First-principles data

According to rev-vdW-DF2, NS3F [Pc] has a ΔE_f of -0.19 eV atom⁻¹.